First-principles data

crystal & system & functional & remark & integrated spin density summed over all Al sites [electrons] & integrated spin density summed over all O sites [electrons] & integrated spin density summed over all Pt sites [electrons] \\
\hline
alpha-aluminum oxide & Pt interstitial, spin-1/2 center with charge -1 and roughly C1 symmetry & DD-PBE0 on HSE06 geometries & this charge is never the stable one & 0.22 & 0.56 & 0.22 \\